Formula & System & Theory & Remark & TS energy relative to separated reactants [eV] & Activation barrier from the adsorbed state [eV] & ΔETS, inhibited minus uninhibited surface, each at its best site [eV] & ΔE_rxn (separated reactants → adsorbed products) [eV] & Energy of the separated products relative to the separated reactants [eV] \\
\hline
amorphous SiO₂ surface with an OH density of 4.1 nm⁻² & reaction O-H* + Hf(NO3)4 → O-Hf(NO3)3* + HNO3 at a full inhibitor layer of acetic acid (bound by AcOH + OH* → C2H3O2* + H2O; 3.4 per nm²), 1.45 nm² cell & optB88-vdW//r²SCAN+rVV10 & not checked against measurements; one patch of a glass that a learned potential made; the slab has a lower form & 0.09 & 1.68 & 0.61 & 0.05 & -0.17 \\